DFT results

formula  system  method  remark  heat of solution relative to bulk Ti [eV]  solution energy referenced to the isolated Ti atom [eV]
an extra Ti atom in amorphous Si2N2O  charge +3, Fermi level at mid-gap, mean over cells' lowest sites  r2SCAN+rVV10 on r2SCAN geometries  not checked against measurements; a learned potential made the glass; the guest binds to a flaw of the glass in some cells  2.52  -2.36